First-principles data

| formula | space group | observed | method | ρ [g/cm3] | E_compound − E_competing phases [meV per atom] | E_coh [eV per atom] |
|---|---|---|---|---|---|---|
| Na₂ZrCl₆ (sodium hexachlorozirconate) | No. 19 | Na2ZrCl6 (P-3m1): density 2.34 g/cm³ | r²SCAN+rVV10 | 2.51 | -30 | 3.98 |